BEEF-vdW predicts that Ti5Zn2Al (I4/mmm) has a formation enthalpy of -0.2 eV atom⁻¹. BEEF-vdW predicts that Ni$_{2}$CuAl$_{5}$ (No. 44) has an atomic volume of 14 Å3/atom. rVV10 predicts that C$_{14}$H$_{4}$S$_{12}$ (No. 4) (under uniaxial strain of -2.4% in the [100] direction) (remark: doubtful: the cell isn't fully relaxed) has an elastic strain energy of 0.877 meV per atom and a uniaxial stress (+ tensile, − compressive) of -0.806 GPa. MACE-MPA-0+D3(BJ) (machine-learned potential) gives In$_{7}$GaP$_{5}$Sb$_{3}$ (No. 160) (+1.5% equibiaxial strain in (0001), other strain components zero) an elastic strain energy of 5.279 meV per atom and an average in-plane stress (σ$_{xx}$ + σ$_{yy}$)/2 (tensile > 0) of 1.931 GPa.